DFT results

At the r2SCAN-D4/SMD//B3LYP-D4 level, the aqueous cleavage of the Si-N bond of SiH3-NHSiH3 (a cluster model of hydrogen-rich nitride or polysilazane) by F⁻ (3 further explicit waters, etchant at 1 mol/L, associative path) (remark: this method missed its lab check; rough, as its top isn't a saddle; ωB97M-V's Si-N barriers are far below those from measured etch rates) shows a log10 of the pseudo-first-order Eyring rate constant per bond in s⁻¹ at 25 °C and 1 mol/L etchant of 0.0.

According to r2SCAN-D4/SMD//B3LYP-D4, Si-Ge bond oxidation by H2O2 + NH3 in water (SiGe, cluster model Si(GeH3)3-GeH3) (3 extra waters included explicitly, relative to the preassociated etchant at 1 M, multistep oxidation path) (remark: this method missed its lab check; the change with temperature is unreliable; ωB97M-V's barriers for Ge and SiGe are far above those from measured etch rates) has a log10 of the pseudo-first-order Eyring rate constant per bond in s⁻¹ at 80 °C and 1 mol/L preassociated etchant of 2.1.

According to ωB97M-V/C-PCM//B3LYP-D4, the aqueous cleavage of the Si-N bond of Si(NHSiH3)2(NH2)-NHSiH3 (a cluster model of silicon nitride) by OH⁻ with N(CH3)4⁺ (3 further explicit waters, etchant at 1 mol/L, its parts already together, associative path) (remark: this method missed its lab check; the change with temperature is unreliable; ωB97M-V's Si-N barriers are far below those from measured etch rates) has a log10 of the pseudo-first-order Eyring rate constant per bond in s⁻¹ at 80 °C and 1 mol/L preassociated etchant of 3.3.

According to LC-ωPBE-D3(BJ)/SMD//B3LYP-D4, oxidation of the Si-C bond of Si(OH)F2-CH3 (model cluster, low-k organosilicate) by aqueous HO2⁻ (microsolvated by 3 additional H2O, c(etchant) = 1 mol/L, oxidation in multiple steps) (remark: this method missed its lab check; the change with temperature is unreliable) has a log10 of the pseudo-first-order Eyring rate constant per bond in s⁻¹ at 80 °C and 1 mol/L etchant of -8.5.

According to LC-ωPBE-D3(BJ)/SMD//B3LYP-D4, Si-Si oxidation by H2SO5(aq) at Si(OH)2-Si (edge of H-passivated Si10 cage, Si(100) cluster model) (3 extra waters included explicitly, relative to the preassociated etchant at 1 M, multistep oxidation path) (remark: this method missed its lab check; the change with temperature is unreliable) has a log10 of the pseudo-first-order Eyring rate constant per bond in s⁻¹ at 80 °C and 1 mol/L preassociated etchant of -3.1 and a log10 of the pseudo-first-order Eyring rate constant per bond in s⁻¹ at 130 °C and 1 mol/L preassociated etchant of -2.5.

At the PBE0-D3(BJ)/SMD//B3LYP-D4 level, Sn–O bond cleavage in Sn(OH)3-OSn(OH)3 (a cluster model of SnO2) by HF in aqueous solution (6 additional explicit water molecules, 1 M etchant, pathway in which the metal first binds the incoming group) (remark: this method missed its lab check; the change with temperature is unreliable; the vibrations don't confirm a saddle; the metal has fewer neighbors than in many solids, so may react far more easily than its film; the metal may hold too few waters; ωB97M-V's barriers on metals are below measured ones; forms with a further bridge, which can be much lower, were left out) shows a log10 of the pseudo-first-order Eyring rate constant per bond in s⁻¹ at 80 °C and 1 mol/L etchant of 5.6.

According to r2SCAN-D4/SMD//B3LYP-D4, scission of the Si-O bond of SiH(CH3)2-OSiH3 by water in aqueous medium, with SiH(CH3)2-OSiH3 a cluster model of a silylated oxide or low-k film (neat H₂O, direct path not via an adduct, 3 added explicit H₂O) (remark: this method missed its lab check; the change with temperature is unreliable) has a log10 of the per-bond transition state theory rate in s⁻¹ at 80 °C in pure H2O of -4.4 and a log10 of the per-bond transition state theory rate in s⁻¹ at 160 °C in pure H2O of -2.9.

At the ωB97M-V/C-PCM//B3LYP-D4 level, the NbO(OH)2-NHNbO(OH)2 + H3O⁺ acid hydrolysis reaction (aq, Nb–N cleavage, cluster model of oxidized Nb nitride surface) (3 additional explicit water molecules, 1 M etchant, hydrolysis) (remark: this method missed its lab check; the change with temperature is unreliable; the metal has fewer neighbors than in many solids, so may react far more easily than its film; the metal may hold too few waters; ωB97M-V's barriers on metals are below measured ones; forms with a further bridge, which can be much lower, were left out) shows a log10 of the pseudo-first-order Eyring rate constant per bond in s⁻¹ at 80 °C and 1 mol/L etchant of 9.7 and a log10 of the pseudo-first-order Eyring rate constant per bond in s⁻¹ at 160 °C and 1 mol/L etchant of 10.5.

According to ωB97M-V/C-PCM//B3LYP-D4, the aqueous cleavage of the Si-N bond of Si(NH2)3-NH2 (a cluster model of silicon nitride) by H3PO4 (6 further explicit waters, etchant at 1 mol/L, associative path) (remark: this method missed its lab check; the change with temperature is unreliable; ωB97M-V's Si-N barriers are far below those from measured etch rates) has a log10 of the pseudo-first-order Eyring rate constant per bond in s⁻¹ at 80 °C and 1 mol/L etchant of 7.7 and a log10 of the pseudo-first-order Eyring rate constant per bond in s⁻¹ at 160 °C and 1 mol/L etchant of 7.1.

According to ωB97M-V/C-PCM//B3LYP-D4, the cleavage of the Ti-O bond in Ti(OH)3-OSi(OH)3 (a model cluster for Ti silicate) by aqueous H3PO4 (3 additional explicit water molecules, 1 M etchant, pathway in which the metal first binds the incoming group) (remark: this method missed its lab check; the change with temperature is unreliable; the metal has fewer neighbors than in many solids, so may react far more easily than its film; the metal may hold too few waters; ωB97M-V's barriers on metals are below measured ones; forms with a further bridge, which can be much lower, were left out) has a log10 of the pseudo-first-order Eyring rate constant per bond in s⁻¹ at 80 °C and 1 mol/L etchant of 5.4.

At the PBE0-D3(BJ)/SMD//B3LYP-D4 level, the aqueous cleavage of the Mo-O bond of MoO2(OH)-OMoO2OH (a cluster model of MoO3) by HF2⁻ (4 further explicit waters, etchant at 1 mol/L, a path on which the metal first binds the new group) (remark: this method missed its lab check; the change with temperature is unreliable; the metal has fewer neighbors than in many solids, so may react far more easily than its film; the metal may hold too few waters; ωB97M-V's barriers on metals are below measured ones; forms with a further bridge, which can be much lower, were left out) shows a log10 of the pseudo-first-order Eyring rate constant per bond in s⁻¹ at 80 °C and 1 mol/L etchant of 8.6.

At the PBE0-D3(BJ)/SMD//B3LYP-D4 level, the aqueous cleavage of the Si-Ge bond of Si(GeH3)2(OH)-GeH3 (a cluster model of SiGe) by OH⁻ with N(CH3)4⁺ (3 further explicit waters, etchant at 1 mol/L, its parts already together, associative path) (remark: this method missed its lab check; the change with temperature is unreliable; ωB97M-V's barriers for Ge and SiGe are far above those from measured etch rates) shows a log10 of the pseudo-first-order Eyring rate constant per bond in s⁻¹ at 80 °C and 1 mol/L preassociated etchant of 3.5.

According to ωB97M-V/C-PCM//B3LYP-D4, the aqueous cleavage of the Ga-O bond of Ga(OH)2(H2O)-OIn(OH)2(H2O) (a cluster model of an oxide of In, Ga, Zn or Sn, such as IGZO or ITO) by HF with H3O⁺ (3 further explicit waters, etchant at 1 mol/L, its parts already together, a path on which the metal first binds the new group) (remark: this method missed its lab check; the change with temperature is unreliable; the metal has fewer neighbors than in many solids, so may react far more easily than its film; the metal may hold too few waters; ωB97M-V's barriers on metals are below measured ones; forms with a further bridge, which can be much lower, were left out) has a log10 of the pseudo-first-order Eyring rate constant per bond in s⁻¹ at 80 °C and 1 mol/L preassociated etchant of 7.3.

At the r2SCAN-D4/SMD//B3LYP-D4 level, the SiF3-SiH2SiH3 + HO2⁻ reaction in water (Si–Si bond oxidation, silicon cluster model) (microsolvated by 3 additional H2O, c(etchant) = 1 mol/L, oxidation in multiple steps) (remark: this method missed its lab check; the change with temperature is unreliable; another path, with a much lower barrier, may be taken instead) shows a log10 of the pseudo-first-order Eyring rate constant per bond in s⁻¹ at 80 °C and 1 mol/L etchant of 5.8.

At the PBE0-D3(BJ)/SMD//B3LYP-D4 level, the aqueous cleavage of the Si-O bond of Si(OH)3-OSi(OSiH3)3 (a cluster model of SiO2) by water (helped by H3PO4) (3 further explicit waters, etchant at 1 mol/L, associative path) (remark: this method missed its lab check; the change with temperature is unreliable) shows a log10 of the pseudo-first-order Eyring rate constant per bond in s⁻¹ at 80 °C and 1 mol/L etchant of 1.3 and a log10 of the pseudo-first-order Eyring rate constant per bond in s⁻¹ at 160 °C and 1 mol/L etchant of 1.4.

At the PBE0-D3(BJ)/SMD//B3LYP-D4 level, OH⁻-mediated Si–N bond breaking in the SiF3-NHSiH3 cluster model of silicon nitride in water (no additional explicit H2O molecules, 1 mol/L etchant, associative route) (remark: this method missed its lab check; the change with temperature is unreliable; with so few waters the barrier may be far off; ωB97M-V's Si-N barriers are far below those from measured etch rates) shows a log10 of the pseudo-first-order Eyring rate constant per bond in s⁻¹ at 80 °C and 1 mol/L etchant of -3.0.